Calculated properties

With r²SCAN, we obtain for Y3BS2 [Fddd] an elastic modulus c11 of 169 GPa, an elastic modulus c12 of 34.0 GPa, an elastic modulus c13 of 63.2 GPa, an elastic modulus c22 of 198 GPa, an elastic modulus c23 of 30.6 GPa and an elastic modulus c33 of 169 GPa.

With r2SCAN+rVV10, we obtain for C10H5FN2 [P-1, triclinic] an elastic modulus c44 of 8.6 GPa, an elastic modulus c55 of 8.7 GPa, an elastic modulus c66 of 2.9 GPa, an elastic modulus c14 of 2.5 GPa, an elastic modulus c15 of -4.2 GPa and an elastic modulus c16 of 1.7 GPa.

Calculations on Zn2SnF6 [P-31m, trigonal] with r²SCAN yield an elastic modulus c11 of 121 GPa, an elastic modulus c12 of 73.3 GPa, an elastic modulus c13 of 62.9 GPa, an elastic modulus c33 of 79.2 GPa, an elastic modulus c44 of 30.9 GPa and an elastic modulus c15 of -10.8 GPa.

With r²SCAN, we obtain for Ba2Pt [P42/mnm] an elastic modulus c11 of 35.2 GPa, an elastic modulus c12 of 20.6 GPa, an elastic modulus c13 of 19.2 GPa, an elastic modulus c33 of 43.5 GPa, an elastic modulus c44 of 11.7 GPa and an elastic modulus c66 of 15.8 GPa.

Calculations on ZrTiNi2 [P21/m] with r²SCAN yield an elastic modulus c44 of 72.7 GPa, an elastic modulus c55 of 18.6 GPa, an elastic modulus c66 of 83.8 GPa, an elastic modulus c15 of 14.0 GPa, an elastic modulus c25 of 5.5 GPa and an elastic modulus c35 of -19.4 GPa.

With r²SCAN, we obtain for Co5Ni3Al18 [Cm, monoclinic] an elastic modulus c46 of -8.1 GPa.

Calculations on BaSrNi [P2_1/m, monoclinic] with r2SCAN+rVV10 yield an elastic modulus c11 of 22.7 GPa, an elastic modulus c12 of 7.5 GPa, an elastic modulus c13 of 6.5 GPa, an elastic modulus c22 of 45.5 GPa, an elastic modulus c23 of 4.7 GPa and an elastic modulus c33 of 29.8 GPa.

With r²SCAN, we obtain for Ti6CuSb2 [P-62m, hexagonal] an elastic modulus c11 of 219 GPa, an elastic modulus c12 of 101 GPa, an elastic modulus c13 of 78.3 GPa, an elastic modulus c33 of 160 GPa and an elastic modulus c44 of 80.7 GPa.

Calculations on Mg5Al7O16 [P2/m] with r²SCAN yield an elastic modulus c11 of 320 GPa, an elastic modulus c12 of 85.1 GPa, an elastic modulus c13 of 154 GPa, an elastic modulus c22 of 329 GPa, an elastic modulus c23 of 149 GPa and an elastic modulus c33 of 268 GPa.

With r²SCAN, we obtain for Sc2WRuC3 [Cm] an elastic modulus c11 of 298 GPa, an elastic modulus c12 of 104 GPa, an elastic modulus c13 of 152 GPa, an elastic modulus c22 of 325 GPa, an elastic modulus c23 of 86.4 GPa and an elastic modulus c33 of 402 GPa.

Calculations on Mg3CrAu12 [P4/mmm] with r²SCAN yield an elastic modulus c11 of 154 GPa, an elastic modulus c12 of 118 GPa, an elastic modulus c13 of 116 GPa, an elastic modulus c33 of 155 GPa, an elastic modulus c44 of 34.0 GPa and an elastic modulus c66 of 35.6 GPa.

Calculations on SrAg2MgF6 [P2_1/c, monoclinic] with r²SCAN yield an elastic modulus c46 of 6.3 GPa.